First-principles data

aqueous oxidation of the Si-Si bond of Si(SiH3)F2-SiH3 (a cluster model of silicon) by H2O2 with F⁻, 3 further explicit waters, etchant at 1 mol/L, its parts already together, multistep oxidation | PBE0-D3(BJ)/SMD//B3LYP-D4 (remark: this method missed its lab check) | free energy of the pre-reaction complex with respect to the isolated reactants at 25 °C: 21.4 kJ mol⁻¹ | Gibbs free energy of the first transition state (Si-O bond formation and 2 H transfers) relative to the separated reactants at 25 °C: 17.0 kJ mol⁻¹ | Gibbs free energy change for forming the intermediate adduct from the separated reactants at 25 °C: 7.4 kJ mol⁻¹ | free energy of the second transition state (formation of the Si-O bond, cleavage of the Si-Si and O-O bonds and 3 hydrogen transfers) with respect to the isolated reactants at 25 °C: 25.5 kJ mol⁻¹ | ΔG of the product complex vs. separated reactants (25 °C): -531.8 kJ mol⁻¹
cleavage of hydrogen from surface-bound CH3CH2CH2C, with CH3CH2CHC and H both staying adsorbed, on CoSi2(111) terminated by silicon | harmonic transition-state theory on rev-vdW-DF2 (remark: this method missed its lab check on barriers) | log10 of the forward rate coefficient in s⁻¹ at 200 °C: 6.3 | log10 of the forward rate coefficient in s⁻¹ at 300 °C: 7.5 | log10 of the forward rate coefficient in s⁻¹ at 400 °C: 8.4 | log10(k_rev/s⁻¹) at 300 °C, per site at unit coverages: 5.3
gaseous VBr3⁻, quartet, anion of: vanadium tribromide | ωB97X-D3(BJ) | V Hirshfeld charge: 0.14 e | partial charge per Br atom (Hirshfeld): -0.38 e | Hirshfeld spin density on V: 2.82 | unpaired spin population on each bromine from Hirshfeld analysis: 0.06
Si(111) with one Cl bonded to every outermost Si atom, etch step (*Si)3SiCl + Cl(g) → (*Si)2SiCl2 + *Si• (Cl• breaking the Si-Si back bond), 1.15 nm² cell | rev-vdW-DF2//r2SCAN+rVV10 (remark: r2SCAN+rVV10 missed its lab check on barriers; its electronic state is in doubt; semilocal DFT tends to lower or remove radicals' barriers; the etchant has already bound at the start; the saddle may be that of another motion) | forward activation energy, relative to the initial state (IS): 0.13 eV | highest overall barrier between any state and a later state on the energy profile: 0.18 eV
interstitial B at the coincidence interface of Al3Sc(111) with two sheets of graphene, one solute atom per 0.87 nm², matched at 3:16 surface cells, rotated by 30°, graphene strained by 1.8% and 1.8% | r2SCAN+rVV10 (remark: not checked against measurements; an idealized interface, with no sites tried inside the graphene) | E_seg,min (bulk interstitial reference in Al3Sc, negative = bound): -0.98 eV
amorphous In-Ga mixed oxide with a molar In-to-Ga ratio of 1:5, Ga atom (bonded to 5 O; to 6 O without the defect; 3.72 Å from the defect) at interstitial H (charge -1; as H on metal; nearest metals Ga at 1.5 Å, Ga at 2.5 Å, In at 2.5 Å, Ga at 3.0 Å and Ga at 3.2 Å) | LAK on r2SCAN geometries (remark: such values missed their lab check; a learned potential made the glass; usually not the lowest form at this charge; includes a lasting rearrangement of the glass) | C_Q(⁷¹Ga): -9.7 MHz
RhF5 adsorbed on the Rh (111) facet | detailed balance with unit sticking on rev-vdW-DF2 (remark: this method missed its lab check on binding energies) | common logarithm of the desorption rate coefficient k_des in s⁻¹ at 200 °C: -31.2 | common logarithm of the desorption rate coefficient k_des in s⁻¹ at 300 °C: -22.6 | common logarithm of the desorption rate coefficient k_des in s⁻¹ at 400 °C: -16.6
chlorine diffusing along a symmetric Σ3 (112)[1-10] tilt grain boundary in BCC molybdenum | RPBE (remark: the same calculation in r2SCAN missed its lab check) | activation enthalpy of diffusion in the [1-10] direction, including any defect formation enthalpy: 2.44 eV | activation enthalpy of diffusion in the [11-1] direction, including any defect formation enthalpy: 2.44 eV | activation energy difference relative to bulk diffusion, along the easiest direction: -0.56 eV | segregation-corrected activation energy difference, Q_gb + E_seg − Q_bulk (easiest direction): -1.11 eV
substitutional Fe on the Mo site in freestanding 2H-MoS2 monolayer | dielectric-dependent range-separated hybrid r2SCAN (remark: a charge is only barely stable; such values missed their lab check) | (-/2-) CTL above the VBM: 2.71 eV | (-/2-) CTL below the CBM: 0.04 eV | position of the -1/-2 defect transition level relative to E_vac: -3.95 eV
Y2O3 in non-crystalline form, reaction Y-O + HF → Y-F + H-O of one molecule with one Y-O bond, at one 2.32 Å bond picked for a low transition state, with the attacked Y bonded to 6 O, and the leaving O to 3 Y at angles of 96° and 131° to the bond | r2SCAN+rVV10 (remark: this method missed its lab check on reaction energies; a learned potential made the glass; other bonds change too; the search is unsure in glasses with a metal; the molecule falls apart with no barrier) | free energy change of the reaction at 25 °C with every gaseous species at 1 bar: -1.60 eV | free energy change of the reaction at 400 °C with every gaseous species at 1 bar: -1.01 eV | free energy change of the reaction at 900 °C with every gaseous species at 1 bar: -0.25 eV
a-InGaZnO (In:Ga:Zn = 4:2:3), In atom (bonded to 6 O at 2.03 to 2.53 Å), defect-free, quenched sample 4 | LAK on r2SCAN geometries (remark: such values missed their lab check, which had only other elements; a learned potential made the glass) | ¹¹⁵In NMR quadrupolar coupling parameter C_Q: -306 MHz
gaseous Ga(NEt2)⁺, doublet, cation of: (diethylamido)gallium | ωB97X-D3(BJ) | internuclear separation R(Ga–N): 2.181 angstrom
Al(CH2CHCH2)(C2H5)(ads) → Al(CH2CHCH2)(ads) + C2H5(ads) on mixed-terminated (Al/Co) CoAl(110) | rev-vdW-DF2 (remark: this method puts whole depositions too far uphill) | reaction energy E_rxn, non-interacting separate adsorbates: 0.18 eV
loss of H⁺ from [GaF(H2O)5]²⁺ to form [GaF(OH)(H2O)4]⁺ in aqueous solution | ωB97M-V/C-PCM//B3LYP-D4 with no outer waters and a literature proton hydration energy (remark: the same calculation in ωB97M-V/SMD missed its lab check) | pK_a at 25 °C: -8.5
polar orthorhombic HfO2 (space group 29) with cation-site Fe at 6.25% and compensating O vacancies on 1.56% of the O sublattice, stress-free, one quasi-random Hf30Fe2O63 cell, uniform polarization reversal with oxygen crossing the cation planes, through Pbcm | r2SCAN+rVV10 | V‡ per cation site: 32.33 Å3 | calculated band-gap energy (at the transition state): 1.77 eV
H-passivated Ge(100)-2×1 surface made up of H–Ge–Ge–H dimers, band of the skeletal bend at N bonded to two C and Hf (mixed with the torsion of CH3 bonded to C; skeletal bend at Hf bonded to Ge and three N; the 3rd highest in wavenumber of 3 such; one mode per cell) at the reacting site after the step Ge-H* + Hf(NEtMe)4 → Ge-Hf(NEtMe)3* + HNEtMe, 1.3 nm² cell | PBEsol (remark: not checked against measurements; the product may have lower forms) | I_IR per cell (E ⊥ surface): 0.0 km/mol